{"compound": "reaction Ru(tmm)* → Ru(CH2C(CH)CH2)* + H* on Ru(0001)", "system": "tmm: trimethylenemethane", "method": "r²SCAN+rVV10//rev-vdW-DF2", "remark": "this method puts whole depositions too far uphill", "reaction energy (each species adsorbed separately) [eV]": -0.40}